DFT results

According to DFT (PBEsol), Cu substituting for Mg in MgNi2In (space group P4/mmm) (1 in 8) has a substitutional energy of 0.63 eV. According to r2SCAN meta-GGA, Al1 As1 B2 P2(100) surface (space group #119) (8.6 Å film) has a γ_surf of 1.20 J m⁻². According to DFT-LDA, lanthanum diarsenide(001) surface (space group #14) (10.2 Å film) has an ionization potential (IP) of 3.60 eV. According to MACE-MPA-0 (machine-learned potential), a neutral Cd vacancy (next to 4 Te) in Cd3Zn5S2Te6 (space group Cm) (32-atom cell, from the pure elements) has a ΔEf of 1.79 eV. At the r2SCAN meta-GGA level, Ba1 Ge4 Sb4 Sr1 (space group #10) shows a formation energy per atom of -0.32 eV atom⁻¹. According to r2SCAN meta-GGA, B1 Sc5 (space group #12) has a computed E_gap of 0.00 eV. According to r2SCAN+rVV10, Cr substituting for Pt (site 2 of 2) in HfSnPt2Se8 (space group P2/m) (1 in 4) (remark: doubtful: the moment doesn't fit the electron count, so bands are partly filled on this k-mesh) has a total magnetization of the cell of 2.885 Bohr magnetons and a maximum atom-resolved spin moment of 2.971 Bohr magnetons. According to DFT (PBEsol), P1 Sb3 Si2 Zn2 (space group #5) has a hole effective mass (harmonic mean over directions) of 0.132 m_0, an arithmetic mean of the Voigt and Reuss shear moduli of 35.83 GPa, a Hill Young's modulus EH of 90.56 GPa, a highest Γ-point phonon frequency of the simulation cell of 428.2 cm⁻¹, a Voigt-Reuss-Hill Poisson ratio ν_VRH of 0.264 and a polycrystalline P-wave velocity of 4.778 km/s. At the TASK level, Fe substituting for Cd in CdP2 (space group Pna21) (12.5% Fe) shows a total magnetization of the cell of 4 Bohr magnetons and a maximum atom-resolved spin moment of 3.421 Bohr magnetons. According to optB88-vdW, a (10-10)-oriented film of Al6 La2 Pd1 (about 10 Å thick (on the ordered crystal's own axes), with Zn for the outermost Al) has a WF of 2.49 eV. At the PBEsol+DMFT level, YCo2SiP (space group I4mm) shows a max. long-lived d moment (PM state) of 0.240 Bohr magnetons and an instantaneous d-shell moment (maximum over sites) of 1.371 Bohr magnetons. At the HSE06 hybrid DFT level, La replacing Y (La_Y) (8-fold site) in Ge3 Y5 (space group #193) (1 in 20) shows a density of states within about 0.4 eV of the Fermi energy of 0.420 states/eV per atom. At the HSE03+SOC level, Pt2 Ti1(010) surface (space group #71) (7.5 Å film) shows a density of states within about 0.2 eV of the Fermi energy of 0.827 states/eV per atom. At the r2SCAN meta-GGA level, Ge1 Pt2 Si1 Ta2 (space group #31) shows a density of states within about 0.4 eV of the Fermi energy of 0.494 states/eV per atom and an excess enthalpy over a mechanical mixture of Pnma TaPtSi and Pnma TaPtGe of 2.630 meV/atom. At the BLYP level, In3 Ni7(100) surface (space group #12) (6.5 Å film) shows a WF of 3.74 eV. According to WC, Pt replacing W (Pt_W) in tetragonal tungstia (space group #130) (1 in 8) (remark: doubtful: the cells may differ in a second way, such as a distortion that only some of them made, so their differences needn't come from the stated change) has a computed HOMO-LUMO gap of 0.000 eV. According to HSE06 hybrid DFT, a neutral Sr-on-Ca antisite in SrCaNI (space group R3m) (28-atom cell) has a computed max. energy gap near EF of 3.080 eV and a computed HOMO-LUMO gap of 3.080 eV. At the DFT (PBEsol) level, a neutral Co-on-Nb antisite (Co_Nb) in Co1 Ga1 Nb1 Rh1 (space group #119) (32-atom cell, from the pure elements) shows a ΔEf of 1.22 eV. According to DFT (PBEsol), As2 N1 Ni2 Sr2(010) surface (space group #12) (7.9 Å film) has a density of states within about 0.2 eV of the Fermi energy of 0.480 states/eV per atom. At the PET-MAD-S 1.6 (machine-learned potential) level, Ru3 Ti2 Zr1 (space group #123) shows a lowest zone-center optical phonon frequency (negative if imaginary) of 84.61 cm⁻¹. According to mBEEF, Ca1 S2 Se2 Sr1 (space group #30) has a cell volume per atom of 25.0 Å³ per atom. According to r2SCAN meta-GGA, a neutral Ir-on-Ta antisite (Ir_Ta) in Ir9 Ta2 Zr1 (space group #123) (24-atom cell) has a density of states within about 0.4 eV of the Fermi energy of 0.597 states/eV per atom. According to rev-vdW-DF2, Au2 Pd1 Ti1(100) surface (space group #59) (9.4 Å film) has a WF of 5.10 eV. At the BEEF-vdW level, Ag1 Co3 Ni2(11-20) surface (space group #187) (7.6 Å film) shows a net spin moment of 1.06 Bohr magnetons per atom.